ordered In$_{0.75}$Ga$_{0.25}$Se$_{0.75}$S$_{0.25}$ [R3m], shear strain of +3% between the [1$\bar{1}$00] and [0001] directions
functional: mTASK
calculated band gap: 1.75 eV

Ir$_{2}$In$_{2}$B (iridium indium boride) [Immm]
functional: HSE06
density of states within about 0.2 eV of the Fermi level: 0.263 states/eV per atom
shear modulus (Hill average): 72.38 GPa
Young's modulus (Hill average): 189.9 GPa
Poisson's ratio (Hill average): 0.311
longitudinal speed of sound in a polycrystal: 4.486 km/s
transverse speed of sound in a polycrystal: 2.347 km/s

BeZn$_{5}$Te$_{6}$ (beryllium zinc telluride) [P3m1]
functional: WC
calculated smallest direct gap: 1.319 eV

CdI2-type HfSe$_{2}$
functional: r2SCAN+D3(BJ)
lowest optical phonon at the zone centre (negative if imaginary): 105.8 cm⁻¹

ordered In$_{0.25}$Al$_{0.75}$Sb [I$\bar{4}$2m], +2% biaxial (100) strain at constant perpendicular cell length
functional: PBEsol
remark: doubtful
mean electronic relative permittivity: 13.76
long-wavelength refractive index (mean over directions): 3.709

ScGaAlN$_{3}$ (scandium gallium aluminum nitride) [P3m1]
functional: PET-OMat-S (machine-learned potential)
shear modulus (Hill average): 124.9 GPa
Young's modulus (Hill average): 313.4 GPa
elastic constant C11: 432.7 GPa
elastic constant C12: 127.0 GPa
elastic constant C13: 83.51 GPa
elastic constant C33: 465.9 GPa

chalcopyrite ZnSiN$_{2}$
functional: PBEsol+U
hole mass (harmonic mean over directions): 1.251 m_e
shear modulus (Hill average): 124.3 GPa
Young's modulus (Hill average): 311.9 GPa
elastic constant C11: 316.5 GPa
elastic constant C12: 147.0 GPa

VNIF$_{3}$ [P$\bar{1}$]
functional: rVV10
remark: doubtful
hole mass (harmonic mean over directions): 2.673 m_e

intermetallic LiTaPtHg [F$\bar{4}$3m]
functional: PBEsol
lowest optical phonon at the zone centre (negative if imaginary): 125.3 cm⁻¹
mean electronic relative permittivity: 22.28
long-wavelength refractive index (mean over directions): 4.721
birefringence (extraordinary less ordinary index): 0.000

intermetallic CaMgPt$_{2}$Al [I$\bar{4}$m2]
functional: optPBE-vdW
energy of formation: -0.97 eV/atom

NbTaSi2C4 [P3m1], -0.8% uniaxial strain along [11-20]
functional: optB88-vdW
density of states within about 0.2 eV of the Fermi level: 0.401 states/eV per atom
energy relative to the unstrained cell: 0.846 meV/atom
uniaxial stress, positive in tension: -2.584 GPa

NaO [P63/mmc]
functional: PBEsol
lowest optical phonon at the zone centre (negative if imaginary): 99.77 cm⁻¹
mean electronic relative permittivity: 2.704
long-wavelength refractive index (mean over directions): 1.644
birefringence (extraordinary less ordinary index): 0.172